1. Li2ZnMo2O8 [P1], (101) surface, on: cation: r2SCAN+U H2O adsorption energy (ΔE_ads) at a cationic metal or metalloid center -1.05 eV, NH3 adsorption energy (ΔE_ads) at a cationic metal or metalloid center -1.47 eV, adsorption energy difference (H2O minus NH3) at a metal or metalloid cation site 0.43 eV
2. SrNb2O6 [Amm2], (100) surface, on: cation: DFT-r2SCAN H2O adsorption energy (ΔE_ads) at a cationic metal or metalloid center -1.54 eV, NH3 adsorption energy (ΔE_ads) at a cationic metal or metalloid center -1.75 eV, adsorption energy difference (H2O minus NH3) at a metal or metalloid cation site 0.21 eV
3. Sr2CeRuO6 (11-2) [P21/c], on: cation: DFT-r2SCAN (remark: with the H2O split) H2O adsorption energy (ΔE_ads) at a cationic metal or metalloid center -1.68 eV, adsorption energy difference (CO minus H2O) at a metal or metalloid cation site -0.15 eV
4. Cu2MoO4 (110) [I41/amd], on: cation: r2SCAN+U H2O adsorption energy (ΔE_ads) at a cationic metal or metalloid center -0.39 eV, NH3 adsorption energy (ΔE_ads) at a cationic metal or metalloid center -0.68 eV, adsorption energy difference (H2O minus NH3) at a metal or metalloid cation site 0.29 eV